Simulation summary

DFT (PBEsol) run on tetragonal ordered Mg0.25Cd0.5Hg0.25Te [I-42m] finished: bulk modulus B0 = 40 GPa
PET-OMat-S (machine-learned potential) run on orthorhombic ordered CdS0.75Te0.25 [Pmn21] finished: bulk modulus B0 = 48 GPa
DFT (PBEsol) run on ZnSbSe [Pmn21] finished: bulk modulus B0 = 60 GPa
DFT (PBEsol) run on tetragonal NaLiS [P42/mmc] finished: bulk modulus B0 = 35 GPa